{"formula": "Sc2Pt3Si5", "sg": "Cmc21", "xc": "DFT-r2SCAN", "ωp [eV]": 1.66, "vF,rms [×10⁵ m/s]": 3.19, "ρ0λ product [×10⁻¹⁶ Ω m²]": 62.2, "lowest free-carrier plasma energy [eV]": 1.12, "Drude plasma energy (maximum over directions) [eV]": 1.88, "ρλ along the most favorable axis [×10⁻¹⁶ Ω m²]": 47.9}
{"formula": "Zr2NiAl2", "sg": "C2/c, monoclinic", "xc": "DFT-r2SCAN", "V/N [Å³/atom]": 17.5}
{"formula": "Y4MgAl2", "sg": "R-3m, rhombohedral", "xc": "DFT-r2SCAN", "elastic shear modulus [GPa]": 30.0, "Young's modulus [GPa]": 75.3, "Poisson's ratio (μ)": 0.25, "mass per unit volume [g cm⁻³]": 3.81, "bulk modulus of elasticity [GPa]": 50.9, "elastic anisotropy index Aᵁ": 0.27}
{"formula": "CaIrGa", "sg": "Pnma, orthorhombic", "xc": "DFT-r2SCAN", "minimum Ir–Ga interatomic distance [Å]": 2.54, "minimum Ca–Ir interatomic distance [Å]": 3.00}
{"formula": "BaCdCoF6", "sg": "P-31c, trigonal", "xc": "r2SCAN+U", "density-of-states mass of conduction electrons [m0]": 0.39, "conduction band effective density of states Nc at 300 K [cm⁻³]": 6.1e+18, "splitting between the lowest CB and the next like-spin CB [eV]": 0.47, "separation between the spin-up and spin-down conduction band minima [eV]": 0.06, "density-of-states mass md* for holes [m0]": 21, "effective density of states for holes at T = 300 K [cm⁻³]": 2.4e+21}
{"formula": "CrPd2Cu", "sg": "P4/mmm", "xc": "DFT-r2SCAN", "net spin moment [μB/atom]": 0.00}
{"formula": "Pm6US12", "sg": "R-3, rhombohedral", "xc": "r2SCAN+rVV10", "density-of-states mass of conduction electrons [m0]": 20, "conduction band effective density of states Nc at 300 K [cm⁻³]": 2.3e+21, "gap to the next-higher conduction band [eV]": 0.33, "hole effective mass [m0]": 3.8, "density-of-states mass md* for holes [m0]": 8.9, "effective density of states for holes at T = 300 K [cm⁻³]": 6.7e+20}
{"formula": "PdAu2Sn4", "sg": "R-3m, rhombohedral", "case": "119Sn Mössbauer spectrum", "xc": "DFT-r2SCAN", "average isomer shift relative to CaSnO3 or SnO2 [mm/s]": 2.35}
{"formula": "LiLaPH", "sg": "P4/nmm, tetragonal", "xc": "DFT-r2SCAN", "effective mass of conduction electrons within the a–b plane [m0]": 0.24, "me*[001] [m0]": 9.7}
{"formula": "Ca4Si3O9(OH)2", "sg": "Ama2, orthorhombic", "xc": "DFT-r2SCAN", "heat of formation [eV per atom]": -2.96}
{"formula": "LaRuCu", "sg": "Imma", "xc": "DFT-r2SCAN", "dNN(Cu–Cu) [Å]": 2.55, "dNN(Ru–Ru) [Å]": 2.67, "minimum La–Ru interatomic distance [Å]": 3.05}
{"formula": "Ru2HfAl", "sg": "P4/mmm, tetragonal", "xc": "DFT-r2SCAN", "V/N [Å³/atom]": 15.1}